First-principles data

| compound | space group | system | theory | remark | magnetization M [μB per atom] |
|---|---|---|---|---|---|
| orthorhombic La2CoAg3Si4 | C222 | - | r2SCAN | not the ground state | 0.17 |
| FeCo2Al4 | I4/mmm | - | PBEsol | - | 0.02 |
| trigonal LiRuF6 | P312 | +2.4% (0001) biaxial strain, out-of-plane dimension fixed | LDA | - | 0.38 |
| WNi4 | I4/mmm | on the lattice of WRh4 | PBEsol | - | 0.32 |